Na4SSe in P4/mmm, (101) surface, 3.8 Å film by PBEsol -> electron affinity 1.77 eV
HfO2 in P42/nmc, (100) surface, 7.2 Å film by LDA -> electron affinity 2.52 eV; vs lab value: HfO2 (phase not stated): electron affinity 2.5 eV
chalcopyrite CuGaSe2 in I-42d, (110) surface, 17.7 Å film by PBEsol -> electron affinity 4.35 eV; vs lab value: CuGaSe2 (I-42d): electron affinity 4 eV
rhombohedral GaInAsSb(11-20) slab in R3m, no. 160, 8.8 Å thick layer by LDA -> electron affinity 4.11 eV
LuTaO4 in Pc, (010) surface, 10.2 Å film by PBE -> electron affinity 2.43 eV
A-type Y2O3(0001) slab in P-3m1, no. 164, 5.9 Å thick layer by LDA -> electron affinity 2.83 eV; vs lab value: Y2O3 (Ia-3): electron affinity 1.84 eV
monoclinic InTeI in P21/c, no. 14, 2D sheet, 1-layer by r2SCAN+D4 -> electron affinity 4.05 eV
SiPb in P63mc, (10-10) surface, 3.8 Å film by PBE -> electron affinity 4.07 eV